First-principles data

Crystal  System  Functional  Remark  Eth (thermochemical, 0 K) [eV]
dipolar dissociation (DD) channel e⁻ + C₂H₃ → H⁻ + [CH₂C]⁺ + e⁻ (gas phase)  parent molecule: vinyl radical  ωB97M-V//ωB97X-D3(BJ)  not checked against measurements  13.69